Simulation summary

Ba2SrO3 [Immm], under uniaxial strain of +3% in the [010] direction
functional: rigid-ion Morse (force field)
strain energy Es: 6.664 meV per atom
uniaxial stress σ (positive in tension): 3.437 GPa

ordered In0.25Ga0.75As [Pmm2], (010) biaxial strain, ε = +0.5%
functional: PBEsol
remark: doubtful: the gap is so narrow that the bands may be crossed or inverted
calculated minimum direct band gap: 0.049 eV
measured: In0.25Ga0.75As (alloy, F-43m): band gap 1.18 eV (film, strained on GaAs, optical measurement)

Cd6Zn2Se5Te3 [P3m1]
functional: Stillinger-Weber (force field)
remark: without LO-TO splitting
highest optical phonon frequency at Γ: 300 cm-1

BaSrHf2O6 [R3], [0001]–[11-20] shear strain: +0.75%
functional: r²SCAN
strain energy Es: 0.119 meV per atom
shear stress τ: 0.328 GPa